h-boron nitride, N-on-B antisite next to substitutional O on the N site, at the measured lattice, charge 0, Cs symmetry, atom: the defect's O, with 2 B as neighbours / HSE06 / single-atom (Einstein) wavenumber (stiffest axis, with all other atoms held) 949 cm-1